## amorphous phase of InGaZnO4 (3 K/ps quench), O atom (bonded to 3 In and 1 Zn; 2.60 Å from the defect) at interstitial H (charge -1; as H on metal; nearest metals Zn at 1.7 Å, Zn at 1.9 Å, In at 2.2 Å, Ga at 2.7 Å and Ga at 3.1 Å)
DFT (r2SCAN) results
remark: not checked against measurements; a learned potential made the glass; usually not the lowest form at this charge; includes a lasting rearrangement of the glass; without the cell's charged background, about 0.2 eV higher per unit of positive charge; with the core hole its sign may differ
initial-state oxygen 1s core-electron binding energy minus its mean value in the film without defects: 0.39 eV
O 1s BE shift (initial state only, same atom, defective minus pristine): -0.16 eV

## amorphous In-Ga-Zn oxide (In:Ga:Zn = 5:1:6), O atom (bonded to 1 In and 3 Zn; 2.70 Å from the defect) at interstitial H (charge -1; as a hydroxyl; nearest metals Zn at 2.4 Å, Zn at 2.5 Å, In at 2.6 Å, In at 2.6 Å and In at 3.1 Å)
DFT (r2SCAN) results
remark: not checked against measurements; a learned potential made the glass; it may ionize in a larger cell; metals trap two of the electrons, and in HSE06 such forms are almost never as stable as charge +1; includes a lasting rearrangement of the glass; without the cell's charged background, about 0.2 eV higher per unit of positive charge; with the core hole its sign may differ
initial-state oxygen 1s core-electron binding energy minus its mean value in the film without defects: -0.31 eV
O 1s BE shift (initial state only, same atom, defective minus pristine): -0.29 eV